Relaxed structures from a DFT study of these cases:
- bis(acetylacetonato)dioxomolybdenum adsorbed on a full inhibitor layer of aniline (bound by aniline → C6H6N* + ½ H2; 2.7 per nm²) on bare W(110)
- the reaction MoO2(acac)2 → MoO(acac)2* + O* (MoO2(acac)2 = bis(acetylacetonato)dioxomolybdenum) at a full inhibitor layer of aniline (bound by aniline → C6H6N* + ½ H2; 2.7 per nm²) on bare W(110)
- the reaction [C6H5N]H* + MoO2(acac)2 → [C6H5N]MoO2(acac)* + Hacac (MoO2(acac)2 = bis(acetylacetonato)dioxomolybdenum) at a full inhibitor layer of aniline (bound by aniline → C6H6N* + ½ H2; 2.7 per nm²) on bare W(110)
- the reaction MoO2(acac)2 → C10H13MoO6* + H* (by C-H scission; MoO2(acac)2 = bis(acetylacetonato)dioxomolybdenum) at a full inhibitor layer of aniline (bound by aniline → C6H6N* + ½ H2; 2.7 per nm²) on bare W(110)
- bis(acetylacetonato)dioxomolybdenum adsorbed on a full inhibitor layer of aniline (bound by aniline → C6H6N* + ½ H2; 2.7 per nm²), less one molecule per cell, on bare W(110)
- the reaction MoO2(acac)2 → C10H13MoO6* + H* (by C-H scission; MoO2(acac)2 = bis(acetylacetonato)dioxomolybdenum) at a full inhibitor layer of aniline (bound by aniline → C6H6N* + ½ H2; 2.7 per nm²), less one molecule per cell, on bare W(110)

They can include metastable forms and reference structures, such as a clean host or a free molecule. Learned potentials proposed many of the starting structures, and made any amorphous part.

A slab (C34H38MoN4O6W84), relaxed in r2SCAN+rVV10 with the first 42 atoms held:
167
Lattice="12.9382 0 0 -5.9863 11.47 0 0 0 30" pbc="T T F"
W 3.862 0.273 6
W 11.586 0.819 6
W 6.373 1.365 6
W 1.159 1.912 6
W 8.883 2.458 6
W 3.669 3.004 6
W -1.545 3.55 6
W 6.179 4.096 6
W 0.965 4.643 6
W 8.69 5.189 6
W 3.476 5.735 6
W -1.738 6.281 6
W 5.986 6.827 6
W 0.772 7.374 6
W 8.497 7.92 6
W 3.283 8.466 6
W -1.931 9.012 6
W 5.793 9.558 6
W 0.579 10.104 6
W -4.635 10.651 6
W 3.09 11.197 6
W 0 0 8.235
W 7.724 0.546 8.235
W 2.51 1.092 8.235
W 10.235 1.639 8.235
W 5.021 2.185 8.235
W -0.193 2.731 8.235
W 7.531 3.277 8.235
W 2.317 3.823 8.235
W 10.042 4.37 8.235
W 4.828 4.916 8.235
W -0.386 5.462 8.235
W 7.338 6.008 8.235
W 2.124 6.554 8.235
W -3.09 7.101 8.235
W 4.635 7.647 8.235
W -0.579 8.193 8.235
W 7.145 8.739 8.235
W 1.931 9.285 8.235
W -3.283 9.832 8.235
W 4.441 10.378 8.235
W -0.772 10.924 8.235
W 3.872 0.272 10.436
W 11.609 0.827 10.443
W 0.756 7.4 10.429
W 3.284 8.454 10.427
W 0.591 10.104 10.43
W 3.126 11.196 10.435
W 6.358 1.372 10.467
W 1.153 1.916 10.522
W 8.893 2.479 10.532
W 3.64 3.016 10.475
W -1.564 3.537 10.492
W 6.195 4.077 10.454
W 0.963 4.64 10.484
W 8.694 5.167 10.525
W 3.459 5.743 10.481
W -1.756 6.273 10.47
W 5.993 6.816 10.463
W 8.487 7.923 10.464
W -1.928 9.02 10.468
W 5.807 9.551 10.504
W -4.628 10.644 10.493
W 7.832 0.516 12.629
W -0.393 5.524 12.554
W 7.245 6.051 12.632
W 2.073 6.561 12.631
W -3.062 7.154 12.649
W -0.611 8.239 12.636
W 1.931 9.25 12.626
W -3.306 9.793 12.623
W 4.422 10.4 12.569
W 2.627 1.044 12.693
W 10.314 1.635 12.728
W 5.015 2.177 12.651
W -0.145 2.763 12.671
W 4.862 4.865 12.659
W 4.582 7.653 12.689
W 7.087 8.71 12.724
W -0.709 10.926 12.673
W 12.838 0.004 12.795
W 7.514 3.214 12.777
W 2.289 3.899 12.838
W 10.03 4.46 12.896
O 8.701 3.82 14.332
N 6.136 2.035 14.373
N 1.092 3.043 14.444
N 2.602 5.567 14.401
C 6.463 0.63 14.54
N -2.924 6.071 14.506
C 3.957 6.027 14.586
C -0.043 9.698 14.65
C -5.015 10.295 14.63
C -3.666 10.962 14.587
C 1.142 1.639 14.666
O 10.195 1.891 14.65
C 2.319 10.442 14.745
C 7.865 0.35 14.765
C 2.405 0.954 14.826
C 4.932 4.993 14.833
C 6.326 5.4 14.788
C 6.728 6.791 14.838
C 5.664 7.803 14.84
C 1.386 9.361 14.8
C -0.522 11.077 14.811
H -0.316 5.475 14.86
C 4.276 7.413 14.874
C -0.093 0.994 14.993
H 9.121 5.961 14.98
H 7.952 9.273 15.014
H -0.728 8.949 15.055
H 3.334 10.273 15.117
H -2.888 10.383 15.092
C 6.777 11.071 15.059
H 6.203 2.59 15.221
H 0.605 3.544 15.182
H 7.029 4.705 15.227
H 8.447 1.059 15.325
H 12.017 1.595 15.319
H 2.06 5.484 15.257
H 3.537 8.056 15.332
H 5.882 8.741 15.332
H 4.627 4.115 15.394
C -2.033 6.643 15.433
H 1.628 8.479 15.378
H -1.372 11.308 15.442
H 3.145 1.37 15.504
C -0.674 6.312 15.478
H 7.593 7.006 15.462
H 5.904 10.605 15.495
Mo 9.666 3.103 15.921
O -1.317 3.589 16.339
H -3.568 7.842 16.332
C -2.519 7.566 16.372
O 7.706 2.801 16.519
H 1.19 6.567 16.528
C 0.146 6.854 16.465
H 5.245 1.869 17.087
H 1.238 4.189 17.129
O 9.291 4.667 17.303
C -1.691 8.121 17.336
C -0.348 7.763 17.391
O 10.141 1.913 17.533
H 0.756 2.536 17.49
C -0.863 3.927 17.496
C 7.263 2.308 17.626
H 5.501 3.507 17.683
C 5.786 2.463 17.832
C 0.574 3.581 17.752
H -2.097 8.833 18.046
H 0.309 8.187 18.141
C 10.022 5.027 18.289
C 9.412 1.428 18.463
C -1.593 4.622 18.46
C 8.033 1.636 18.568
H 5.477 2.136 18.823
H 0.844 3.75 18.793
H 8.863 6.734 18.803
H 4.689 11.271 18.989
C 9.35 5.897 19.307
H 7.526 1.231 19.432
H -1.073 4.937 19.354
C 10.149 0.619 19.486
H 8.564 5.321 19.805
H 10.91 1.244 19.961
H -2.892 6.277 20.052
H 9.486 0.211 20.246

A slab (C34H38MoN4O6W84), relaxed in r2SCAN+rVV10 with the first 42 atoms held:
167
Lattice="12.9382 0 0 -5.9863 11.47 0 0 0 30" pbc="T T F"
W 3.862 0.273 6
W 11.586 0.819 6
W 6.373 1.365 6
W 1.159 1.912 6
W 8.883 2.458 6
W 3.669 3.004 6
W -1.545 3.55 6
W 6.179 4.096 6
W 0.965 4.643 6
W 8.69 5.189 6
W 3.476 5.735 6
W -1.738 6.281 6
W 5.986 6.827 6
W 0.772 7.374 6
W 8.497 7.92 6
W 3.283 8.466 6
W -1.931 9.012 6
W 5.793 9.558 6
W 0.579 10.104 6
W -4.635 10.651 6
W 3.09 11.197 6
W 0 0 8.235
W 7.724 0.546 8.235
W 2.51 1.092 8.235
W 10.235 1.639 8.235
W 5.021 2.185 8.235
W -0.193 2.731 8.235
W 7.531 3.277 8.235
W 2.317 3.823 8.235
W 10.042 4.37 8.235
W 4.828 4.916 8.235
W -0.386 5.462 8.235
W 7.338 6.008 8.235
W 2.124 6.554 8.235
W -3.09 7.101 8.235
W 4.635 7.647 8.235
W -0.579 8.193 8.235
W 7.145 8.739 8.235
W 1.931 9.285 8.235
W -3.283 9.832 8.235
W 4.441 10.378 8.235
W -0.772 10.924 8.235
W 3.871 0.271 10.436
W 11.609 0.827 10.444
W 0.757 7.4 10.429
W 3.286 8.454 10.427
W 0.592 10.104 10.429
W 3.127 11.196 10.435
W 6.36 1.372 10.466
W 1.153 1.917 10.521
W 8.891 2.479 10.533
W 3.639 3.015 10.475
W -1.567 3.538 10.489
W 6.196 4.079 10.457
W 0.963 4.641 10.483
W 8.691 5.168 10.532
W 3.459 5.743 10.481
W -1.757 6.275 10.469
W 5.991 6.814 10.464
W 8.485 7.921 10.465
W -1.928 9.02 10.467
W 5.805 9.55 10.502
W -4.627 10.646 10.49
W -0.393 5.523 12.55
W 7.833 0.516 12.625
W 5.016 2.169 12.647
W 2.077 6.561 12.63
W -0.607 8.238 12.635
W 1.935 9.247 12.627
W -3.305 9.796 12.625
W 4.421 10.397 12.57
W 2.628 1.044 12.697
W 10.313 1.637 12.731
W -0.155 2.767 12.667
W 4.855 4.858 12.652
W 7.244 6.051 12.651
W -3.063 7.154 12.651
W 4.594 7.643 12.7
W 7.09 8.732 12.698
W -0.706 10.924 12.672
W 12.844 0.019 12.788
W 7.51 3.219 12.789
W 2.278 3.894 12.84
W 10.033 4.462 12.891
O 8.711 3.818 14.337
N 6.14 2.038 14.373
N 1.073 3.019 14.44
N 2.586 5.569 14.403
C 6.467 0.633 14.538
N -2.91 6.068 14.503
C 3.949 6.005 14.588
C -0.032 9.698 14.649
C -4.993 10.27 14.622
C -3.649 10.948 14.591
C 1.131 1.612 14.656
O 10.203 1.888 14.652
C 2.329 10.446 14.732
C 7.868 0.354 14.761
C 2.405 0.943 14.826
C 4.893 4.943 14.834
C 6.293 5.306 14.835
C 5.712 7.723 14.836
C 1.399 9.363 14.8
C -0.515 11.077 14.808
H -0.3 5.482 14.873
C 6.739 6.67 14.875
C 4.307 7.384 14.88
C -0.093 0.955 15.005
H 9.134 5.956 14.974
H 7.98 9.246 15.002
H -0.716 8.95 15.056
H 3.344 10.282 15.104
H -2.872 10.378 15.105
C 6.792 11.032 15.056
H 6.158 2.581 15.231
H 0.59 3.515 15.184
H 8.45 1.061 15.323
H 12.01 1.547 15.333
H 6.975 4.58 15.253
H 2.037 5.51 15.256
H 5.963 8.655 15.325
H 4.549 4.058 15.36
C -2.024 6.645 15.432
H 3.592 8.045 15.351
H 1.645 8.486 15.383
H -1.364 11.307 15.44
H 3.127 1.364 15.522
C -0.665 6.317 15.489
H 7.608 6.87 15.498
H 5.924 10.55 15.486
Mo 9.672 3.097 15.929
O -1.314 3.589 16.339
H -3.57 7.842 16.316
C -2.52 7.571 16.364
O 7.72 2.782 16.53
C 0.147 6.867 16.478
H 1.191 6.582 16.551
H 5.263 1.814 17.136
H 1.239 4.167 17.096
O 9.29 4.664 17.304
C -1.699 8.134 17.329
C -0.355 7.781 17.394
H 0.748 2.535 17.527
C -0.86 3.935 17.495
O 10.149 1.93 17.555
C 7.275 2.314 17.645
H 5.5 3.491 17.626
C 5.796 2.462 17.841
C 0.576 3.591 17.751
H -2.112 8.85 18.031
H 0.295 8.213 18.145
C 10.02 5.03 18.287
C 9.429 1.473 18.506
C -1.591 4.631 18.457
C 8.048 1.674 18.608
H 0.859 3.798 18.782
H 8.845 6.726 18.804
H 5.49 2.195 18.851
H 4.713 11.341 19.09
H -1.072 4.949 19.35
C 9.344 5.896 19.306
H 7.543 1.289 19.483
C 10.177 0.71 19.555
H 8.568 5.311 19.809
H 10.94 1.358 19.994
H -2.898 6.283 20.048
H 9.522 0.337 20.34

A slab (C34H38MoN4O6W84, net moment 2.4 μB), relaxed in r2SCAN+rVV10 with the first 42 atoms held:
167
Lattice="12.9382 0 0 -5.9863 11.47 0 0 0 30" pbc="T T F"
W 3.862 0.273 6
W 11.586 0.819 6
W 6.373 1.365 6
W 1.159 1.912 6
W 8.883 2.458 6
W 3.669 3.004 6
W -1.545 3.55 6
W 6.179 4.096 6
W 0.965 4.643 6
W 8.69 5.189 6
W 3.476 5.735 6
W -1.738 6.281 6
W 5.986 6.827 6
W 0.772 7.374 6
W 8.497 7.92 6
W 3.283 8.466 6
W -1.931 9.012 6
W 5.793 9.558 6
W 0.579 10.104 6
W -4.635 10.651 6
W 3.09 11.197 6
W 0 0 8.235
W 7.724 0.546 8.235
W 2.51 1.092 8.235
W 10.235 1.639 8.235
W 5.021 2.185 8.235
W -0.193 2.731 8.235
W 7.531 3.277 8.235
W 2.317 3.823 8.235
W 10.042 4.37 8.235
W 4.828 4.916 8.235
W -0.386 5.462 8.235
W 7.338 6.008 8.235
W 2.124 6.554 8.235
W -3.09 7.101 8.235
W 4.635 7.647 8.235
W -0.579 8.193 8.235
W 7.145 8.739 8.235
W 1.931 9.285 8.235
W -3.283 9.832 8.235
W 4.441 10.378 8.235
W -0.772 10.924 8.235
W 3.867 0.26 10.449
W 11.599 0.834 10.431
W 0.761 7.394 10.436
W 3.289 8.45 10.426
W 0.589 10.099 10.434
W 3.128 11.196 10.431
W 6.358 1.37 10.465
W 1.152 1.928 10.481
W 8.887 2.476 10.533
W 3.644 3.015 10.466
W -1.582 3.541 10.477
W 6.2 4.077 10.457
W 0.961 4.642 10.478
W 8.687 5.171 10.538
W 3.459 5.741 10.485
W -1.755 6.282 10.47
W 5.995 6.821 10.478
W 8.486 7.929 10.487
W -1.924 9.018 10.47
W 5.8 9.546 10.495
W -4.629 10.638 10.47
W 4.415 10.387 12.55
W 12.895 0.065 12.648
W 7.844 0.522 12.59
W 2.588 1.084 12.623
W 5.03 2.151 12.643
W -0.166 2.784 12.644
W 4.857 4.825 12.641
W -0.389 5.501 12.56
W 2.1 6.547 12.635
W -0.598 8.227 12.641
W 1.943 9.225 12.631
W 7.249 6.051 12.671
W -3.061 7.147 12.664
W 4.612 7.626 12.723
W -3.335 9.805 12.715
W -0.712 10.904 12.689
W 10.33 1.632 12.833
W 7.5 3.217 12.813
W 2.261 3.84 12.839
W 7.113 8.785 12.769
W 10.045 4.464 12.854
O 8.798 3.759 14.304
N 6.177 2.038 14.374
N 1.077 2.74 14.417
N 2.577 5.511 14.402
C 6.522 0.637 14.53
N -2.857 5.997 14.503
C 1.2 1.306 14.598
C 3.949 5.92 14.588
C 7.924 0.368 14.731
O 10.35 1.757 14.693
C 0.036 9.699 14.656
C 2.395 10.464 14.702
C 2.485 0.689 14.817
C 4.863 4.829 14.821
C 6.275 5.133 14.807
H -0.23 5.433 14.836
C 5.784 7.562 14.836
C 1.471 9.375 14.8
C -4.692 9.878 14.787
C -3.452 10.676 14.8
C -0.449 11.079 14.811
C 0.007 0.552 14.862
C 6.778 6.477 14.88
C 4.357 7.288 14.885
C 6.986 10.609 14.876
H 9.191 5.869 14.98
H -0.639 8.95 15.075
H 3.418 10.309 15.063
H 12.058 1.067 15.201
H 0.644 3.193 15.22
H 6.932 4.374 15.206
H 8.517 1.087 15.258
H 6.118 2.547 15.252
H 4.49 3.943 15.325
H 2.024 5.476 15.252
H 6.115 10.142 15.314
H 3.22 1.252 15.385
C -0.597 6.276 15.446
C -1.967 6.57 15.429
H 3.685 7.962 15.402
H 1.732 8.509 15.393
H 6.076 8.454 15.37
H -4.632 8.962 15.365
H -2.676 10.208 15.397
H -1.288 11.315 15.448
H 7.627 6.636 15.543
Mo 9.706 3.042 16.048
O -1.203 3.519 16.343
C 0.223 6.834 16.427
C -2.465 7.45 16.403
H -3.526 7.67 16.406
H 1.275 6.578 16.475
O 7.73 2.658 16.596
H 1.332 4.119 17.011
H 5.312 1.511 17.115
O 9.318 4.575 17.428
C -0.279 7.722 17.367
C -1.636 8.027 17.351
C -0.753 3.909 17.478
O 10.235 1.83 17.634
C 7.302 2.069 17.648
H 0.86 2.53 17.593
H 5.475 3.165 17.707
C 0.694 3.602 17.734
C 5.817 2.139 17.858
H 0.381 8.164 18.104
H -2.052 8.715 18.08
C 10.111 4.966 18.348
C 9.486 1.24 18.485
C -1.482 4.597 18.451
C 8.095 1.358 18.552
H 1.004 3.892 18.736
H 5.525 1.795 18.848
H 8.879 6.605 18.909
H 4.776 11.072 18.933
H -0.937 4.945 19.318
H 7.59 0.851 19.363
C 9.495 5.847 19.393
C 10.22 0.382 19.472
H 10.967 0.988 19.99
H 8.832 5.243 20.019
H -2.697 6.327 20.024
H 3.568 11.392 20.199

A slab (C34H38MoN4O6W84), relaxed in r2SCAN+rVV10 with the first 42 atoms held:
167
Lattice="12.9382 0 0 -5.9863 11.47 0 0 0 30" pbc="T T F"
W 3.862 0.273 6
W 11.586 0.819 6
W 6.373 1.365 6
W 1.159 1.912 6
W 8.883 2.458 6
W 3.669 3.004 6
W -1.545 3.55 6
W 6.179 4.096 6
W 0.965 4.643 6
W 8.69 5.189 6
W 3.476 5.735 6
W -1.738 6.281 6
W 5.986 6.827 6
W 0.772 7.374 6
W 8.497 7.92 6
W 3.283 8.466 6
W -1.931 9.012 6
W 5.793 9.558 6
W 0.579 10.104 6
W -4.635 10.651 6
W 3.09 11.197 6
W 0 0 8.235
W 7.724 0.546 8.235
W 2.51 1.092 8.235
W 10.235 1.639 8.235
W 5.021 2.185 8.235
W -0.193 2.731 8.235
W 7.531 3.277 8.235
W 2.317 3.823 8.235
W 10.042 4.37 8.235
W 4.828 4.916 8.235
W -0.386 5.462 8.235
W 7.338 6.008 8.235
W 2.124 6.554 8.235
W -3.09 7.101 8.235
W 4.635 7.647 8.235
W -0.579 8.193 8.235
W 7.145 8.739 8.235
W 1.931 9.285 8.235
W -3.283 9.832 8.235
W 4.441 10.378 8.235
W -0.772 10.924 8.235
W 3.868 0.273 10.442
W 0.757 7.402 10.435
W 3.288 8.453 10.439
W 0.591 10.106 10.428
W 3.12 11.175 10.418
W 11.592 0.841 10.47
W 6.351 1.365 10.461
W 1.151 1.916 10.532
W 8.894 2.468 10.488
W 3.633 3.011 10.48
W -1.552 3.557 10.465
W 6.202 4.074 10.459
W 0.962 4.645 10.499
W 8.694 5.184 10.476
W 3.458 5.743 10.485
W -1.753 6.29 10.479
W 5.995 6.818 10.459
W 8.492 7.92 10.485
W -1.929 9.025 10.477
W 5.81 9.551 10.516
W -4.632 10.655 10.502
W 7.857 0.532 12.573
W 10.251 1.705 12.632
W 4.851 4.86 12.635
W -0.377 5.544 12.573
W 7.289 5.992 12.64
W -0.603 8.246 12.643
W -3.284 9.8 12.63
W 4.415 10.425 12.581
W 2.632 1.051 12.706
W 5.025 2.154 12.656
W -0.154 2.785 12.701
W 7.499 3.269 12.728
W 9.989 4.397 12.719
W 2.078 6.572 12.661
W -3.058 7.132 12.677
W 4.618 7.627 12.706
W 7.086 8.732 12.709
W 1.933 9.246 12.652
W -0.68 10.929 12.695
W 6.832 11.465 12.827
W 2.279 3.898 12.869
H 11.014 3.029 13.757
N 6.302 2.116 14.322
N 2.649 5.575 14.415
N -3.013 5.791 14.421
C 6.625 0.715 14.522
N 1.061 3.057 14.471
C 4.027 5.979 14.585
C -5.034 10.33 14.632
C -3.68 10.996 14.593
C 8.04 0.446 14.732
C 1.087 1.651 14.692
C 0.095 9.778 14.715
C 2.471 10.514 14.687
C 2.364 0.982 14.835
C 4.957 4.897 14.817
C 6.372 5.23 14.806
C 6.821 6.599 14.836
C 5.809 7.67 14.805
C 1.524 9.438 14.829
C -0.373 11.165 14.829
H -0.733 4.599 14.933
H 9.044 5.681 14.918
C 4.396 7.355 14.87
C -0.147 1.006 15.041
H 7.94 9.296 14.986
H 3.493 10.327 15.041
H -0.578 9.026 15.141
H -2.89 10.439 15.107
C 6.751 11.078 15.097
H 6.041 2.565 15.209
H 8.61 1.178 15.291
H 0.763 3.584 15.288
H 7.035 4.501 15.268
H 2.091 5.612 15.264
H 6.075 8.584 15.322
H 11.949 1.61 15.358
H 4.612 4.036 15.381
C -2.049 6.195 15.381
H 3.709 8.007 15.396
H 1.78 8.573 15.432
H 3.096 1.412 15.517
C -0.856 5.495 15.543
H 7.694 6.798 15.45
H 5.905 10.576 15.548
H -1.196 11.431 15.483
H -3.243 7.828 16.102
C -2.318 7.275 16.232
C 0.033 5.838 16.562
H 10.055 1.756 16.702
O 4.842 2.416 16.736
H 0.912 5.229 16.756
C 9.93 2.817 16.883
O 7.595 2.595 17.016
H 10.809 3.44 16.981
C 8.687 3.33 17.132
C -1.418 7.633 17.224
C -0.238 6.911 17.399
H 0.936 9.874 17.412
C 8.519 4.714 17.535
H 9.402 5.338 17.577
H 6.439 7.177 17.719
C 7.339 5.258 17.933
H -1.641 8.473 17.872
O 6.193 4.6 18.029
Mo 5.818 2.67 18.146
H 0.449 7.166 18.196
H 8.151 7.229 18.219
C 7.208 6.694 18.33
O 6.189 0.676 18.35
C 1.186 10.032 18.462
C 7.229 0.03 18.749
H 2.122 9.529 18.705
H 0.382 9.592 19.059
C 8.301 0.576 19.429
O 4.702 2.802 19.418
H 6.878 6.762 19.37
O 7.409 2.738 19.671
H 3.13 11.391 19.701
C 8.324 1.908 19.899
H 10.076 3.059 20.112
C 9.477 2.385 20.73
H 10.11 1.572 21.077
H 9.103 2.961 21.576

A slab (C34H38MoN4O6W84), relaxed in r2SCAN+rVV10 with the first 42 atoms held:
167
Lattice="12.9382 0 0 -5.9863 11.47 0 0 0 30" pbc="T T F"
W 3.862 0.273 6
W 11.586 0.819 6
W 6.373 1.365 6
W 1.159 1.912 6
W 8.883 2.458 6
W 3.669 3.004 6
W -1.545 3.55 6
W 6.179 4.096 6
W 0.965 4.643 6
W 8.69 5.189 6
W 3.476 5.735 6
W -1.738 6.281 6
W 5.986 6.827 6
W 0.772 7.374 6
W 8.497 7.92 6
W 3.283 8.466 6
W -1.931 9.012 6
W 5.793 9.558 6
W 0.579 10.104 6
W -4.635 10.651 6
W 3.09 11.197 6
W 0 0 8.235
W 7.724 0.546 8.235
W 2.51 1.092 8.235
W 10.235 1.639 8.235
W 5.021 2.185 8.235
W -0.193 2.731 8.235
W 7.531 3.277 8.235
W 2.317 3.823 8.235
W 10.042 4.37 8.235
W 4.828 4.916 8.235
W -0.386 5.462 8.235
W 7.338 6.008 8.235
W 2.124 6.554 8.235
W -3.09 7.101 8.235
W 4.635 7.647 8.235
W -0.579 8.193 8.235
W 7.145 8.739 8.235
W 1.931 9.285 8.235
W -3.283 9.832 8.235
W 4.441 10.378 8.235
W -0.772 10.924 8.235
W 3.871 0.272 10.446
W 0.76 7.399 10.437
W 3.285 8.45 10.444
W 0.586 10.104 10.433
W 3.113 11.171 10.418
W 11.59 0.839 10.458
W 6.352 1.365 10.467
W 1.15 1.915 10.526
W 8.889 2.461 10.485
W 3.641 3.011 10.476
W -1.549 3.555 10.455
W 6.196 4.076 10.455
W 0.965 4.648 10.494
W 8.699 5.185 10.48
W 3.46 5.744 10.488
W -1.751 6.29 10.48
W 5.996 6.821 10.459
W 8.493 7.924 10.487
W -1.935 9.021 10.487
W 5.807 9.555 10.515
W -4.63 10.653 10.507
W 7.84 0.509 12.583
W 10.252 1.689 12.617
W 4.862 4.864 12.629
W -0.386 5.52 12.572
W 7.304 6.013 12.635
W -0.607 8.242 12.635
W -3.289 9.8 12.644
W 4.401 10.42 12.58
W 2.63 1.061 12.689
W 5.036 2.155 12.673
W -0.18 2.777 12.684
W 7.489 3.267 12.738
W 9.996 4.378 12.678
W 2.072 6.563 12.673
W -3.036 7.101 12.724
W 4.622 7.631 12.703
W 7.097 8.739 12.709
W 1.919 9.238 12.669
W -0.69 10.93 12.704
W 12.783 0.015 12.826
W 2.297 3.886 12.833
H 9.203 3.072 13.792
N 6.255 2.145 14.387
N 1.007 3.128 14.422
N 2.71 5.555 14.395
N -2.998 5.743 14.456
C 6.6 0.749 14.555
C 4.081 5.988 14.568
C -5.082 10.391 14.625
C -3.732 11.06 14.577
C 8.019 0.474 14.732
C 1.034 1.729 14.673
C 2.436 10.534 14.686
C 2.31 1.047 14.809
C 5.042 4.931 14.803
C 6.446 5.303 14.841
C 5.813 7.72 14.812
C 0.055 9.817 14.78
H 9.043 5.528 14.878
C 6.853 6.678 14.857
C 4.41 7.368 14.87
C 1.483 9.463 14.855
C -0.39 11.202 14.859
C -0.202 1.084 15.012
H -0.644 6.994 14.974
H 7.899 9.366 15.001
H 3.457 10.342 15.037
H -2.944 10.505 15.095
C 6.696 11.147 15.075
H 0.733 3.69 15.228
H -0.629 9.091 15.223
H 8.607 1.191 15.299
H 11.899 1.692 15.338
H 5.991 2.584 15.282
H 7.112 4.588 15.316
H 2.268 5.283 15.273
H 6.049 8.647 15.321
H 4.69 4.074 15.361
C -2.014 5.406 15.426
H 7.752 6.921 15.417
H 3.703 7.994 15.399
H 4.733 0.016 15.451
H 3.012 1.482 15.514
H 1.751 8.612 15.472
H 5.857 10.651 15.543
C -0.809 6.1 15.567
H 9.727 3.798 16.215
C 10.667 4.339 16.302
C 0.121 5.721 16.541
O 2.927 3.572 16.567
H 1.028 6.304 16.666
O 5.566 2.824 17.201
H -2.367 10.454 17.231
C -1.342 3.969 17.26
H 7.596 1.207 17.43
C -0.127 4.65 17.386
C 6.786 3.156 17.633
C 7.792 2.242 17.673
H 5.785 7.512 17.754
H -1.564 3.142 17.926
H 8.773 2.523 18.033
C 6.994 4.539 18.022
Mo 3.737 3.455 18.086
H 0.602 4.362 18.135
O 4.701 5.157 18.127
O 3.403 1.433 18.152
H 8.013 4.87 18.182
C 6 5.442 18.198
C -2.435 10.573 18.315
C 6.253 6.88 18.516
H 7.319 7.098 18.557
H -3.493 10.493 18.577
C 4.051 0.464 18.7
H -1.878 9.776 18.802
O 2.536 3.897 19.213
H 5.794 7.141 19.473
C 5.101 0.598 19.588
O 4.996 2.936 19.802
H -0.411 11.168 19.952
C 5.515 1.837 20.123
H 7.3 2.655 20.91
C 6.581 1.88 21.175
H 7.088 0.925 21.294
H 6.127 2.166 22.127

A slab (C24H24N4W84), relaxed in r2SCAN+rVV10 with the first 42 atoms held:
136
Lattice="12.9382 0 0 -5.9863 11.47 0 0 0 25" pbc="T T F"
W 3.862 0.273 6
W 11.586 0.819 6
W 6.373 1.365 6
W 1.159 1.912 6
W 8.883 2.458 6
W 3.669 3.004 6
W -1.545 3.55 6
W 6.179 4.096 6
W 0.965 4.643 6
W 8.69 5.189 6
W 3.476 5.735 6
W -1.738 6.281 6
W 5.986 6.827 6
W 0.772 7.374 6
W 8.497 7.92 6
W 3.283 8.466 6
W -1.931 9.012 6
W 5.793 9.558 6
W 0.579 10.104 6
W -4.635 10.651 6
W 3.09 11.197 6
W 0 0 8.235
W 7.724 0.546 8.235
W 2.51 1.092 8.235
W 10.235 1.639 8.235
W 5.021 2.185 8.235
W -0.193 2.731 8.235
W 7.531 3.277 8.235
W 2.317 3.823 8.235
W 10.042 4.37 8.235
W 4.828 4.916 8.235
W -0.386 5.462 8.235
W 7.338 6.008 8.235
W 2.124 6.554 8.235
W -3.09 7.101 8.235
W 4.635 7.647 8.235
W -0.579 8.193 8.235
W 7.145 8.739 8.235
W 1.931 9.285 8.235
W -3.283 9.832 8.235
W 4.441 10.378 8.235
W -0.772 10.924 8.235
W 3.871 0.272 10.445
W 0.76 7.403 10.434
W 3.287 8.452 10.445
W 0.59 10.108 10.432
W 3.114 11.169 10.418
W 11.592 0.84 10.461
W 6.351 1.363 10.464
W 1.154 1.915 10.527
W 8.889 2.463 10.48
W 3.637 3.012 10.481
W -1.55 3.552 10.452
W 6.199 4.077 10.46
W 0.964 4.647 10.494
W 8.696 5.185 10.479
W 3.461 5.743 10.486
W -1.754 6.291 10.479
W 5.996 6.819 10.462
W 8.493 7.92 10.494
W -1.934 9.022 10.486
W 5.809 9.554 10.517
W -4.628 10.654 10.506
W 7.852 0.532 12.585
W 10.258 1.714 12.605
W 4.847 4.865 12.634
W -0.388 5.518 12.555
W -0.603 8.245 12.629
W -3.283 9.801 12.645
W 4.406 10.415 12.579
W 2.63 1.066 12.701
W 5.032 2.157 12.653
W -0.18 2.771 12.685
W 7.511 3.28 12.714
W 9.99 4.368 12.674
W 7.3 5.995 12.655
W 2.07 6.566 12.658
W -3.036 7.108 12.723
W 4.622 7.629 12.715
W 7.099 8.734 12.704
W 1.924 9.243 12.674
W -0.687 10.932 12.704
W 12.789 0.012 12.829
W 2.276 3.902 12.858
N 6.292 2.152 14.363
N 2.672 5.565 14.413
C 6.632 0.753 14.549
N 0.994 3.123 14.463
N 9.951 5.701 14.463
C 4.048 5.984 14.584
C -5.097 10.382 14.626
C -3.746 11.05 14.587
C 8.05 0.478 14.744
C 1.003 1.721 14.689
C 2.471 10.538 14.67
C 2.284 1.042 14.817
C 4.995 4.91 14.819
C 6.41 5.267 14.849
C 5.813 7.692 14.821
C 0.092 9.816 14.757
C -0.367 11.201 14.844
H 9.047 5.465 14.858
C 6.838 6.636 14.876
C 4.403 7.363 14.879
C 1.519 9.463 14.851
C -0.231 1.069 15.016
H -0.721 7.043 15.049
H 7.886 9.352 14.99
H 3.495 10.346 15.015
H -2.963 10.506 15.124
C 6.674 11.13 15.073
H 6.044 2.637 15.226
H 0.593 3.675 15.219
H -0.594 9.088 15.194
H 8.659 1.192 15.292
H 11.857 1.671 15.321
H 7.081 4.54 15.301
H 2.134 5.503 15.276
H 6.064 8.618 15.324
H 4.637 4.05 15.378
C -2.02 5.389 15.447
H 7.744 6.869 15.428
H 3.706 8.009 15.399
H 2.991 1.456 15.532
H 1.784 8.621 15.482
H 5.833 10.625 15.529
H -1.222 11.46 15.461
C -0.86 6.147 15.642
H 9.807 3.691 16.147
C -2.235 4.288 16.294
C 0.059 5.804 16.635
H 0.922 6.442 16.797
C -1.318 3.948 17.274
C -0.155 4.7 17.45
H -1.509 3.091 17.911
H 0.556 4.44 18.225
